Simulation summary

Ti5NbC3 (P31m)
functional: GFN1-xTB (tight binding)
volume: 11.9 Å³ per atom

Na3TeF (Pm-3m), -0.8% biaxial strain in the (001) plane
functional: mBEEF
volume: 19.8 Å³ per atom